GW (G₀W₀@PBEsol) run on B2NP [No. 115], -0.5% uniaxial deformation along [001] finished: theoretical E_gap = 1.30 eV
PBE0@PBE run on ZnTe [F-43m], at 1 GPa finished: theoretical E_gap = 3.02 eV; vs observed: ZnTe (sphalerite, F-43m) at ambient pressure: band gap = 2.25 eV (at Γ)